Crystal & Functional & Volume [A^3/atom] \\
\hline
wurtzite MgSe & PET-MAD-S 1.6 (machine-learned potential) & 26.4 \\